Calculated properties

r2SCAN gives Ru2 Si2 U1 [#139] (remark: not the ground state) an optical reflectivity at a wavelength of 589 nm of 47.93 %, a refractive index at a wavelength of 589 nm of 3.662, a k at 589 nm of 2.529, a refractive index at a wavelength of 193 nm of 2.040 and a k at 193 nm of 1.834.

MS1 gives Cu1 Mn2 Ni2 Pd1 [#123] (pressurized to 4 GPa) a magnetic moment per atom of 1.62 μB per atom.

PBEsol gives ordered CdS0.5Se0.25Te0.25 [#160] an atomic volume of 22.2 Å3/atom.

SevenNet-0 (machine-learned potential) predicts that Ag1 Ba4 O8 Zr1 [#65] has a lowest zone-centre optic mode frequency (negative when imaginary) of 19.77 1/cm.